Calculated properties

We ran r2SCAN+rVV10 on SiH3(NSi2H6) adsorbed on a full inhibitor layer of butanethiol (bound by BuSH → C4H9S* + ½ H2; 5.6 per nm²) on clean (100)-oriented TiN surface (in-plane cell area 1.78 nm²) (remark: the reference layer relaxed to a lower form) and found that its shortest distance from the molecule's Si to an inhibitor's H is 2.89 Å, its height of the precursor's Si above the undisturbed layer's top heavy atom is 3.2 Å and its net Bader charge of the adsorbed molecule is 0.01 e. When the reaction HfCl4 → HfCl3* + Cl* at a full inhibitor layer of butyltrihydroxysilane (bound by Si(nBu)(OH)3 → SiC4H11O3* + ½ H2; 5.1 per nm²), less one molecule per cell, on bare Ru(0001) (1.57 nm² cell) is calculated with r2SCAN+rVV10 (remark: not checked against measurements; the reference layer relaxed to a lower form), the reaction energy (from the separated reactants to the adsorbed products) is -1.61 eV. When the reaction Ru(tmm)(CO)3 → C7H5O3Ru* + H* (by C-H scission, on the surface's metal atoms; Ru(tmm)(CO)3 = tricarbonyl(trimethylenemethane)ruthenium) on W(110) with a (2×1) array of threefold-coordinated O adatoms at a coverage of 0.5 ML (in-plane cell area 1.13 nm²) is calculated with optB88-vdW//r2SCAN+rVV10 (remark: r2SCAN+rVV10 missed its lab check on barriers; a bond of the adsorbed molecule is much longer than in the gas; a lower, reacted state exists; a structure isn't fully relaxed; the saddle may be that of another motion), the activation barrier (from the adsorbed state) is 0.84 eV. When the reaction butanal → butanal* (bound by its C and its O, with one of the surface's OH pulled off it and onto the C in the product's settled form) on a-Al2O3 with a surface OH coverage of 7.2 per nm² (in-plane cell area 1.11 nm²) is calculated with r2SCAN+rVV10 (remark: not checked against measurements; one patch of a glass that a learned potential made; the slab has a lower form), the reaction energy (from the separated reactants to the adsorbed products, with the surface annealed) is -1.04 eV. We ran optB88-vdW//r2SCAN+rVV10 on the reaction C4H9S* → C4H8 + S* + H* at a full inhibitor layer of butanethiol (bound by BuSH + NH2* → C4H9S* + NH3; 3.8 per nm²) on aminated (001) facet of monoclinic HfO2 with bridge sites occupied by NH2 at 3.8 groups/nm² and OH at 3.8 groups/nm² (in-plane cell area 1.06 nm²) (remark: r2SCAN+rVV10 missed its lab check on layers' densities and losses; other bonds change too; the slab has a lower form) and found that its reaction energy (to the adsorbed products) is 1.68 eV, its reaction energy (to the separated products) is 2.30 eV and its desorption energy of the gaseous product is 0.62 eV. We ran transition-state theory on optB88-vdW//r2SCAN+rVV10 on the reaction C4H9S* + H2 → Et2S + H* at a full inhibitor layer of diethyl sulfide (bound by Et2S → C4H9S* + ½ H2; 2.7 per nm²) on clean (111) facet of Cu (lateral cell area 1.48 nm², under 10 Pa of gas) (remark: r2SCAN+rVV10 missed its lab check on layers' densities and losses; other bonds change too) and found that its log10 of the net rate per site in s⁻¹, ignoring competing reactions (150 °C) is -5.2, its log10 of the net rate per site in s⁻¹, ignoring competing reactions (250 °C) is -3.6, its log10 of the net rate per site in s⁻¹, ignoring competing reactions (350 °C) is -2.5 and its log10 of the net rate per site in s⁻¹, ignoring competing reactions (450 °C) is -1.7. When H2 adsorbed on a-Ta2O5 (4.7 OH nm⁻²) holding the O-Ru(C5H5)(CO)2* left by the reaction of dicarbonyl(cyclopentadienyl)ethylruthenium with O-H*, which releases C2H6 (in-plane cell area 1.27 nm²) is calculated with r2SCAN+rVV10 (remark: one patch of a glass that a learned potential made; the slab has a lower form), the change in the cell's dipole moment on adsorption (positive if its positive end points outward) is -0.01 e Å, the zero-point correction to the adsorption energy is 0.06 eV and the harmonic entropy of adsorption (250 °C, 1 bar) is -77 J/(mol K). When the reaction C4H12NOSi* + H2 → C4H13NOSi + H* at a full inhibitor layer of bis(dimethylamino)dimethylsilane (bound by SiMe2(NMe2)2 + H* → SiC4H12N* + C2H7N; 2.0 per nm²) on amorphous MoO3 with 4.1 OH/nm² (model of the native oxide on Mo) (in-plane cell area 1.46 nm²) is calculated with rev-vdW-DF2//r2SCAN+rVV10 (remark: r2SCAN+rVV10 missed its lab check on layers' densities and losses; one patch of a glass that a learned potential made), the activation barrier (from the adsorbed state) is 1.99 eV, the transition-state energy (relative to the separated reactants) is 1.86 eV, the reaction energy (from the separated reactants to the adsorbed products) is 0.63 eV, the reaction energy (from the separated reactants to the separated products) is 2.02 eV and the desorption energy of the gaseous product is 1.39 eV. We ran transition-state theory on rev-vdW-DF2//r2SCAN+rVV10 on the reaction OH* + Si(OH)(OtBu)3 → C12H27O4Si* + H2O (Si(OH)(OtBu)3 = tris(tert-butoxy)(hydroxy)silane) at a full inhibitor layer of (dimethylamino)trimethylsilane (bound by SiMe3(NMe2) + H* → SiC3H9* + C2H7N; 2.8 per nm²), less one molecule per cell, on a-SiO2 with a surface OH coverage of 4.1 per nm² (lateral cell area 1.45 nm², under 10 Pa of gas) (remark: not checked against measurements; one patch of a glass that a learned potential made; the slab has a lower form; with estimated vibrations) and found that its log10 of the net rate per site in s⁻¹, ignoring competing reactions (150 °C) is -12.0, its log10 of the net rate per site in s⁻¹, ignoring competing reactions (250 °C) is -10.4 and its log10 of the net rate per site in s⁻¹, ignoring competing reactions (350 °C) is -9.2. When the reaction Ru(EtCp)2 → C14H17Ru* + H* (by C-H scission; Ru(EtCp)2 = bis(ethylcyclopentadienyl)ruthenium) at a full inhibitor layer of butanethiol (bound by BuSH → C4H9S* + ½ H2; 6.5 per nm²), less one molecule per cell, on bare NiAl(110) (0.92 nm² cell) is calculated with optB88-vdW//r2SCAN+rVV10 (remark: not checked against measurements; a higher saddle may lie on the way; a lower path may exist; the reference layer relaxed to a lower form), the transition-state energy (relative to the separated reactants) is 3.03 eV, the activation barrier (from the adsorbed state) is 4.06 eV and the shift of the transition-state energy by the inhibitor (inhibited less uninhibited surface, each at its best site) is 3.07 eV. When bis(ethylcyclopentadienyl)ruthenium adsorbed on Si0.5Ge0.5(100) with OH on each dimer's Si and H on its Ge, on alternate sides of the row (lateral cell area 1.22 nm², under 10 Pa of gas) is calculated with transition-state theory on ωB97M-V//r2SCAN+rVV10 (remark: not checked against measurements; one random arrangement of the alloy), the log10 of the equilibrium fractional coverage by the intact molecule, ignoring reactions (250 °C) is -4.3. When the reaction Ru(EtCp)* + H2 → RuH(EtCp)* + H* (with that H on an atom that held the fragment) on AlN(0001), with NH2 on three in four of the top Al atoms and NH3 on the rest, carrying the product of N-H* + Ru(EtCp)(NC4H4) → N-Ru(EtCp)* + pyrrole (lateral cell area 1.00 nm², under 10 Pa of gas) is calculated with transition-state theory on rev-vdW-DF2//r2SCAN+rVV10 (remark: not checked against measurements; the polar slab has an unscreened field; the precursor's own reaction is doubtful), the Arrhenius activation energy of the reaction from the adsorbed state (250 °C) is 0.91 eV, the log10 of the rate constant of the reaction from the adsorbed state in s⁻¹ (250 °C) is 1.4, the log10 of the reverse rate constant in s⁻¹ (250 °C) is 6.3 and the log10 of the forward rate per site in s⁻¹, ignoring the reverse reaction (250 °C) is -6.1. We ran RPBE//r2SCAN+rVV10 on the reaction Hf(NEtMe)4 → Hf(NEtMe)3* + NEtMe* (Hf(NEtMe)4 = tetrakis(ethylmethylamido)hafnium) on bare cubic TaN(100), distorted (1.54 nm² cell) (remark: r2SCAN+rVV10 missed its lab check on barriers; a structure isn't fully relaxed; an approximate top, which may be no true saddle; its electronic state is in doubt; the ideal slab's distortion is peculiar to this cell) and found that its activation barrier (from the adsorbed state) is 0.40 eV and its transition-state energy (relative to the separated reactants) is 0.82 eV. We ran transition-state theory on HSE06-D3(BJ)//r2SCAN+rVV10 on the reaction Ru(cymene)(chd·H)* + H2 → Ru(chd·H)(H2)* + cymene (with the co-reactant's H-H bond parted) on amorphous Si3N4 with 4.3 NH2 and 4.3 NH per nm², carrying the product of N-H* + Ru(cymene)(chd) → N-Ru(cymene)(chd·H)* (lateral cell area 1.16 nm², under 10 Pa of gas) (remark: not checked against measurements; a lower path may exist; crowded by its periodic images; its edge-sharing tetrahedra may be unusually reactive; one patch of a glass that a learned potential made; the reference surface relaxed to a lower form; the saddle covers only part of the step; the slab has a lower form; the surface rearranged as it relaxed; with estimated vibrations) and found that its Arrhenius activation energy of the reaction from the adsorbed state (250 °C) is 0.85 eV, its log10 of the rate constant of the reaction from the adsorbed state in s⁻¹ (250 °C) is 3.3, its log10 of the reverse rate constant in s⁻¹ (250 °C) is 1.6 and its log10 of the reaction probability per collision (250 °C) is -10.2.